Simulation summary

We ran optB88-vdW//rev-vdW-DF2 on fluorine adatom on silicon-precovered iridium (111) (16.5 × 10¹⁴ Si atoms/cm²) (supercell area of 1.03 nm²) (remark: the same calculation in rev-vdW-DF2 missed its lab check on clean surfaces; the layer has a lower arrangement that the search missed; the layer is metastable) and found that its E$_{ad}$ (negative = bound) is -5.59 eV and its change in E$_{ads}$ with respect to the pristine surface (positive = less strongly bound) is -1.97 eV.
When a Si dangling bond (backed by two Si and one O) near the interface of HfO2/SiO2 on Si(001) (0.6 Å into the Si from interface 1, the upper (001) face of Si against SiO2, total charge 0, reaction: Si• + H2 → Si-H + H) is calculated with r2SCAN meta-GGA (remark: one path at one site in one model; the released atom ends up bonded, not free; the same calculation in HSE06 missed its lab check), the IS energy referenced to the separated reactants, neutral dangling bond and gas-phase H$_{2}$ is -0.26 eV, the apparent reaction barrier measured from the isolated neutral dangling bond and gaseous H$_{2}$ is 0.92 eV, the final-state energy relative to the isolated neutral dangling bond and gas-phase H$_{2}$ is 0.22 eV and the ΔE(∞), reactants and products each at infinite separation is 1.12 eV.
We ran transition-state theory on PBE0-D3(BJ) on the gas-phase reaction Sc(OtBu)3 + NH3 → Sc(NH2)(OtBu)2 + tBuOH (remark: not checked against measurements; the saddle lies below the separated products; the reactants first form a complex; the barrier from the reactants' complex may be much higher) and found that its base-10 logarithm of the per-molecule reaction rate in s⁻¹ at 200 °C and p(co-reactant) = 100 Pa is -0.3, its base-10 logarithm of the per-molecule reaction rate in s⁻¹ at 300 °C and p(co-reactant) = 100 Pa is 1.2 and its base-10 logarithm of the per-molecule reaction rate in s⁻¹ at 400 °C and p(co-reactant) = 100 Pa is 2.3.
We ran r2SCAN ΔSCF on r2SCAN+rVV10 geometries on an F atom (bonded to Si of the surface) of reacted SiF4 (split into F3Si (on Si) and F (on Si)) on bare NiSi(010), in the setting Pnma, whose b is the shortest axis (coverage 0.89 per nm²) (remark: not checked against measurements; the thin slab distorts; the surface is metastable, as it has a lower form; other products may be lower) and found that its F 1s BE shift (after adding the work function of the surface without adsorbates, reference: F attached to Si in SiF$_{4}$ vapor) is -4.78 eV, its F 1s initial-state shift vs. Si-bound F in SiF$_{4}$(g), adsorbate-free surface work function added is -1.11 eV and its final-state contribution to the F 1s core-level shift relative to F bonded to Si in gas-phase SiF$_{4}$, with the work function of the adsorbate-free surface added is -3.67 eV.
We ran r2SCAN meta-GGA on H in an interstitial position neighboring a substitutional P impurity at the Si site in zircon-type HfSiO$_{4}$ (charge 0, Cs symmetry, local vibrational mode: the 3rd highest of 6, a bend or wag of H across its bond to P) (remark: may lie within the host's longitudinal optical band) and found that its harmonic frequency is 1131 cm⁻¹.
We ran rev-vdW-DF2 on AbA/BcB/CaC-stacked 3-layer MoS$_{2}$ (anions in capital letters, lowest plane first, gate-doped equally from both sides, carrier distribution at 300 K, atoms not allowed to move, steps give the vacuum over the slab relative to that under it, both extrapolated to the plane equidistant from the topmost and bottommost atoms) (remark: the same calculation in r2SCAN+rVV10 missed its lab check) and found that its electrostatic potential jump at a sheet hole density of 3×10¹³ cm⁻² is -70.0 mV, its electrostatic potential jump at a sheet hole density of 1×10¹³ cm⁻² is -105.0 mV, its electrostatic potential jump at a sheet hole density of 0.3×10¹³ cm⁻² is -119.7 mV, its electrostatic potential step without doping is -126.3 mV, its electrostatic potential step Δφ at a 2D electron density of 0.3×10¹³ cm⁻² is -112.8 mV and its electrostatic potential step Δφ at a 2D electron density of 1×10¹³ cm⁻² is -85.7 mV.
When the reaction NH2* + Si(OH)(OtBu)3 → C12H27O4Si* + NH3 (Si(OH)(OtBu)3 = tris(tert-butoxy)(hydroxy)silane) on amorphous Si3N4 with 4.3 NH2 and 4.3 NH per nm² (1.16 nm² cell) is calculated with ωB97M-V//r2SCAN+rVV10 (remark: not checked against measurements; its edge-sharing tetrahedra may be unusually reactive; one patch of a glass that a learned potential made; the gaseous product is hardly bound there; the slab has a lower form), the final-state energy with products adsorbed, relative to reactants at infinite separation is -1.74 eV.
We ran HSE06 hybrid DFT on Y$_{3}$Ni$_{7}$B$_{2}$ in No. 194 (geometry optimized at the r²SCAN level) and found that its resistivity–mean free path product for transport along a, constant-λ approximation is 23.5 ×10⁻¹⁶ Ω m², its product of bulk resistivity and electron mean free path for current along c, with constant mean free path is 16.3 ×10⁻¹⁶ Ω m² and its ratio λ/⟨σ⟩ of mean free path to direction-averaged conductivity (constant λ) is 20.5 ×10⁻¹⁶ Ω m².
We ran HSE06 (relaxed in HSE06) on interstitial Cl in amorphous In-Ga-Zn-O with an In:Ga:Zn atomic ratio of 1:3:2 (at a site where it rests at charge -1 as a chloride ion, with Cl bonded to Zn at 2.56 Å, In at 2.56 Å, Zn at 2.65 Å, Zn at 2.74 Å, Fermi level at the conduction band minimum, against ½Cl2) (remark: a learned potential made the glass; not checked against measurements; one site in one model) and found that its E$_{f}$ (q = -1) is -0.33 eV.
We ran harmonic transition-state theory on rev-vdW-DF2 on RuH(PF$_{3}$)$_{3}$* → Ru(PF$_{3}$)$_{3}$* + H* on Ru(0001) (remark: this method missed its lab check on barriers) and found that its log10 of the forward rate constant in s⁻¹ at 200 °C is 11.4, its log10 of the forward rate constant in s⁻¹ at 300 °C is 11.6, its log10 of the forward rate constant in s⁻¹ at 400 °C is 11.8 and its 300 °C reverse rate constant per site at unit coverages, log10(k/s⁻¹) is 10.3.
When a Ga atom (neighbours O at 1.87, 1.88, 1.90 and 1.91 Å; nearest metal In at 3.14 Å; 4.4 Å from the defect) at an O vacancy (charge +1; the missing O was bonded to 4 In; nearest metals In at 2.1 Å, In at 2.2 Å, In at 2.3 Å, In at 2.7 Å and Ga at 3.6 Å) in amorphous InGaO_x (In/Ga = 2/1) is calculated with r2SCAN meta-GGA (remark: not checked against measurements; a learned potential made the glass; this method's Ga and In couplings were 30 to 70% too small in two measured radicals; the isotropic part lacks core polarization; this form is never the stable one in HSE06), the A$_{iso}$(⁶⁹Ga) is 61.6 MHz, the gallium-69 principal hyperfine value of least magnitude is 59.0 MHz, the gallium-69 principal hyperfine parameter A of intermediate magnitude is 59.5 MHz and the principal value of A(⁶⁹Ga) with the largest magnitude is 66.2 MHz.
We ran GGA-PBEsol on LaAlO$_{3}$ in its perovskite form (epitaxial (111) film, 0% in-plane biaxial strain, C2/c symmetry) (remark: not checked against measurements) and found that its computed energy band gap is 3.73 eV.
When the second intermediate in the aqueous cleavage of the Si-O bond of Si(OH)3-OAl(OH)3⁻ (a cluster model of a silicate of Al) by H3PO4 (3 further explicit waters, etchant at 1 mol/L, associative path; at this point: adduct) is calculated with ωB97M-V/SMD//B3LYP-D4, the Wiberg index of the scissile Si–O bond to the leaving group is 0.35, the central Si atomic charge (IAO) is 1.88 e and the leaving-oxygen IAO charge is -0.89 e.
We ran r2SCAN meta-GGA on V_O with added Cl near the a-SiO$_{2}$/a-InGaZnO$_{4}$ interface (model 2) (5.7 Å from interface 1 on the amorphous SiO$_{2}$ side) (remark: one site in one model; shallow levels aren't counted) and found that its q for E$_{VBM}$ ≤ E$_{F}$ ≤ E$_{CBM}$ in a-InGaZnO$_{4}$ is 1 e.
When a neutral As atom on Si's site in H-covered 4H-SiC(000-1) (0.98 nm² cell) is calculated with r2SCAN+rVV10 (remark: a state is metallic, and so sensitive to the k-mesh; charges from the smooth valence density), the Bader charge of the As atom (in the fourth atomic layer) is 1.36 e and the Bader charge of the As atom (in the sixth atomic layer) is 1.33 e.
When the monoclinic polymorph of HfO$_{2}$ (space group P21/c) (lattice-matched to the polar phase's (111) plane under 0% biaxial strain, in its own preferred orientation by energy) is calculated with r2SCAN+rVV10 (remark: the monoclinic phase is strongly distorted), the volume per cation site is 34.93 Å^3 and the average biaxial film stress σ$_{f}$ (compressive negative) is 2.8 GPa.